Simulation summary

formula, case, functional, remark, result
non-crystalline In–Ga–Zn oxide with [In]:[Ga]:[Zn] = 2:1:1, "O atom (bonded to 3 In; 3.80 Å from the defect) at an O vacancy holding two H (charge +2; as one H on metal and a hydroxyl; the missing O was bonded to 2 In and 2 Zn; nearest metals Zn at 1.9 Å, In at 2.2 Å, In at 2.2 Å, Zn at 2.6 Å and Zn at 3.5 Å)", HSE06 on r2SCAN geometries, such values missed their lab check; a learned potential made the glass, ¹⁷O quadrupole coupling constant (C_Q) 4.92 MHz
a-InGaZnO4 model prepared by cooling at 270 K/ps, "O atom (bonded to 1 In and 3 Zn; 3.61 Å from the defect) at an O vacancy holding two H (charge +2; as one H on metal and a hydroxyl; the missing O was bonded to 2 In and 2 Zn; nearest metals Zn at 1.7 Å, Zn at 1.9 Å, In at 2.9 Å, In at 3.4 Å and Ga at 3.5 Å)", LAK on r2SCAN geometries, such values missed their lab check; a learned potential made the glass; includes a lasting rearrangement of the glass, ¹⁷O quadrupole coupling constant (C_Q) -1.52 MHz
amorphous Ga-Zn oxide (Ga:Zn = 1:2), "O atom (bonded to 2 Ga and 2 Zn; 2.89 Å from the defect) at interstitial H (charge -1; as H on metal; nearest metals Ga at 1.6 Å, Zn at 1.8 Å, Zn at 2.8 Å, Ga at 2.9 Å and Ga at 2.9 Å)", HSE06 on r2SCAN geometries, such values missed their lab check; a learned potential made the glass; usually not the lowest form at this charge, ¹⁷O quadrupole coupling constant (C_Q) 3.42 MHz
non-crystalline In–Ga–Zn oxide with [In]:[Ga]:[Zn] = 4:2:3, "O atom (bonded to 1 Ga and 2 Zn; 3.23 Å from the defect) at an O vacancy holding one H (charge +1; as H on metal; the missing O was bonded to 1 In, 1 Ga and 1 Zn; nearest metals Ga at 1.9 Å, Zn at 2.3 Å, In at 2.6 Å, Zn at 3.0 Å and In at 3.5 Å)", LAK on r2SCAN geometries, such values missed their lab check; a learned potential made the glass, ¹⁷O quadrupole coupling constant (C_Q) 4.05 MHz
Ga-Zn-O in the amorphous phase (Ga:Zn at. ratio 1:5), "O atom (bonded to 1 Ga and 2 Zn; 3.94 Å from the defect) at interstitial H (charge -1; as H on metal; nearest metals Ga at 1.6 Å, Zn at 2.0 Å, Zn at 2.8 Å, Zn at 2.9 Å and Zn at 3.1 Å)", HSE06 on r2SCAN geometries, "such values missed their lab check; a learned potential made the glass; usually not the lowest form at this charge; includes a lasting rearrangement of the glass; the sign means little, as η is near 1", ¹⁷O quadrupole coupling constant (C_Q) -4.61 MHz
In-Zn-O in the amorphous phase (In:Zn at. ratio 1:3), "O atom (bonded to 1 In and 3 Zn; 3.10 Å from the defect) at an O vacancy (charge 0; the missing O was bonded to 1 In and 3 Zn; nearest metals In at 1.7 Å, Zn at 1.8 Å, Zn at 1.9 Å, Zn at 2.3 Å and Zn at 3.4 Å)", r2SCAN, such values missed their lab check; a learned potential made the glass, ¹⁷O quadrupole coupling constant (C_Q) 4.03 MHz; η (EFG) 0.49
amorphous In-Ga-Zn oxide (In:Ga:Zn = 1:1:2), "O atom (bonded to 1 In, 1 Ga and 1 Zn at 1.88 to 2.15 Å), defect-free, quenched sample 3", r2SCAN with semicore states, such values missed their lab check; a learned potential made the glass, ¹⁷O quadrupole coupling constant (C_Q) 3.91 MHz
amorphous In-Zn oxide (In:Zn = 2:1), "O atom (bonded to 2 In and 1 Zn; 2.61 Å from the defect) at an O vacancy holding one H (charge -1; as H on metal; the missing O was bonded to 3 In and 1 Zn; nearest metals Zn at 1.8 Å, In at 1.8 Å, In at 2.2 Å, Zn at 2.9 Å and In at 3.2 Å)", LAK on r2SCAN geometries, "such values missed their lab check; a learned potential made the glass; it may ionize in a larger cell; metals trap two of the electrons, and in HSE06 such forms are almost never as stable as charge +1", ¹⁷O quadrupole coupling constant (C_Q) 3.36 MHz
amorphous In-Ga oxide (In:Ga = 1:2), "O atom (bonded to 2 In and 1 Ga at 2.02 to 2.07 Å), defect-free, quenched sample 1", r2SCAN, such values missed their lab check; a learned potential made the glass, ¹⁷O quadrupole coupling constant (C_Q) 5.34 MHz; η (EFG) 0.41
amorphous In-Ga-Zn oxide (In:Ga:Zn = 3:1:2), "O atom (bonded to 1 In and 2 Ga; 2.74 Å from the defect) at an O vacancy (charge 0; the missing O was bonded to 2 In, 1 Ga and 1 Zn; nearest metals In at 1.5 Å, In at 1.7 Å, Ga at 2.3 Å, Zn at 2.9 Å and Ga at 3.4 Å)", r2SCAN, such values missed their lab check; a learned potential made the glass; includes a lasting rearrangement of the glass, ¹⁷O quadrupole coupling constant (C_Q) 5.55 MHz; η (EFG) 0.61
In-Ga-O in the amorphous phase (In:Ga at. ratio 3:1), "O atom (bonded to 3 In at 2.03 to 2.07 Å), defect-free quenched configuration #3", LAK on r2SCAN geometries, such values missed their lab check; a learned potential made the glass, ¹⁷O quadrupole coupling constant (C_Q) 5.14 MHz
non-crystalline In–Ga–Zn oxide with [In]:[Ga]:[Zn] = 1:1:4, "O atom (bonded to 2 In and 2 Zn; 2.73 Å from the defect) at an O vacancy holding one H (charge -1; as H on metal; the missing O was bonded to 1 In, 1 Ga and 1 Zn; nearest metals Ga at 2.0 Å, In at 2.1 Å, Zn at 2.4 Å, In at 3.2 Å and Zn at 3.5 Å)", LAK on r2SCAN geometries, "such values missed their lab check; a learned potential made the glass; it may ionize in a larger cell; metals trap two of the electrons, and in HSE06 such forms are almost never as stable as charge +1", ¹⁷O quadrupole coupling constant (C_Q) 3.43 MHz
amorphous In-Ga-Zn oxide (In:Ga:Zn = 2:3:1), "O atom (bonded to 2 In, 1 Ga and 1 Zn at 2.00 to 2.32 Å), defect-free, quenched sample 2", HSE06 on r2SCAN geometries, such values missed their lab check; a learned potential made the glass, ¹⁷O quadrupole coupling constant (C_Q) -3.07 MHz
In-Zn-O in the amorphous phase (In:Zn at. ratio 1:1), "O atom (bonded to 4 Zn; 2.82 Å from the defect) at an O vacancy (charge 0; the missing O was bonded to 1 In and 3 Zn; nearest metals Zn at 1.5 Å, Zn at 1.7 Å, Zn at 1.7 Å, Zn at 2.7 Å and In at 3.0 Å)", HSE06 on r2SCAN geometries, such values missed their lab check; a learned potential made the glass; it may ionize in a larger cell; includes a lasting rearrangement of the glass, ¹⁷O quadrupole coupling constant (C_Q) -2.02 MHz
non-crystalline In–Ga–Zn oxide with [In]:[Ga]:[Zn] = 1:3:2, "O atom (bonded to 2 Ga and 2 Zn; 3.17 Å from the defect) at an O vacancy (charge 0; the missing O was bonded to 1 In, 1 Ga and 2 Zn; nearest metals Ga at 1.5 Å, Zn at 1.5 Å, Zn at 2.3 Å, In at 2.7 Å and Ga at 3.4 Å)", LAK on r2SCAN geometries, "such values missed their lab check; a learned potential made the glass; the sign means little, as η is near 1", ¹⁷O quadrupole coupling constant (C_Q) -2.23 MHz
amorphous In2O3, "O atom (bonded to 4 In at 2.08 to 2.18 Å), defect-free quenched configuration #1", r2SCAN with semicore states, such values missed their lab check; a learned potential made the glass, ¹⁷O quadrupole coupling constant (C_Q) -2.02 MHz
non-crystalline In–Ga–Zn oxide with [In]:[Ga]:[Zn] = 2:1:2, "O atom (bonded to 2 In, 1 Ga and 1 Zn; 3.87 Å from the defect) at interstitial H (charge -1; as H on metal; nearest metals Ga at 1.6 Å, Ga at 2.1 Å, Zn at 2.9 Å, Ga at 3.2 Å and Ga at 3.2 Å)", HSE06 on r2SCAN geometries, "such values missed their lab check; a learned potential made the glass; usually not the lowest form at this charge; the sign means little, as η is near 1", ¹⁷O quadrupole coupling constant (C_Q) 3.03 MHz
non-crystalline In–Ga–Zn oxide with [In]:[Ga]:[Zn] = 2:2:1, "O atom (bonded to 2 In and 1 Zn; 1.62 Å from the defect) at interstitial H (charge -1; as a hydroxyl; nearest metals Ga at 2.3 Å, In at 2.5 Å, In at 2.7 Å, In at 2.9 Å and Zn at 3.2 Å)", HSE06 on r2SCAN geometries, "such values missed their lab check; a learned potential made the glass; metals trap two of the electrons, and in HSE06 such forms are almost never as stable as charge +1", ¹⁷O quadrupole coupling constant (C_Q) 4.27 MHz
non-crystalline In–Ga–Zn oxide with [In]:[Ga]:[Zn] = 3:1:1, "O atom (bonded to 3 In and 1 Ga; 2.01 Å from the defect) at interstitial H (charge -1; as a hydroxyl; nearest metals Zn at 2.3 Å, Zn at 2.5 Å, In at 2.5 Å, In at 2.8 Å and Ga at 3.0 Å)", LAK on r2SCAN geometries, "such values missed their lab check; a learned potential made the glass; metals trap two of the electrons, and in HSE06 such forms are almost never as stable as charge +1; includes a lasting rearrangement of the glass", ¹⁷O quadrupole coupling constant (C_Q) 1.41 MHz
In-Zn-O in the amorphous phase (In:Zn at. ratio 1:5), "O atom (bonded to 4 Zn at 1.94 to 2.01 Å), defect-free quenched configuration #2", HSE06 on r2SCAN geometries, such values missed their lab check; a learned potential made the glass, ¹⁷O quadrupole coupling constant (C_Q) 1.57 MHz
amorphous Ga2O3, "O atom (bonded to 3 Ga; 3.63 Å from the defect) at an O vacancy holding one H (charge -1; as H on metal; the missing O was bonded to 3 Ga; nearest metals Ga at 1.1 Å, Ga at 1.6 Å, Ga at 2.5 Å, Ga at 3.1 Å and Ga at 3.4 Å)", HSE06 on r2SCAN geometries, "such values missed their lab check; a learned potential made the glass; metals trap two of the electrons, and in HSE06 such forms are almost never as stable as charge +1", ¹⁷O quadrupole coupling constant (C_Q) 4.35 MHz
amorphous In-Ga oxide (In:Ga = 1:1), "O atom (bonded to 1 In and 2 Ga at 1.82 to 2.15 Å), defect-free, quenched sample 4", LAK on r2SCAN geometries, such values missed their lab check; a learned potential made the glass, ¹⁷O quadrupole coupling constant (C_Q) 4.94 MHz
amorphous In-Ga-Zn oxide (In:Ga:Zn = 1:4:1), "O atom (bonded to 2 Ga and 1 Zn; 3.04 Å from the defect) at an O vacancy holding two H (charge 0; as two H on metals; the missing O was bonded to 3 Ga; nearest metals Ga at 1.8 Å, Ga at 2.0 Å, Ga at 2.4 Å, Ga at 2.8 Å and Zn at 3.2 Å)", LAK on r2SCAN geometries, such values missed their lab check; a learned potential made the glass, ¹⁷O quadrupole coupling constant (C_Q) 4.81 MHz